DFT results

We ran rVV10 on Cr2S3Se (space group P3m1) (at 8 GPa) (remark: without LO-TO splitting) and found that its highest Γ-point phonon frequency is 496 cm^-1.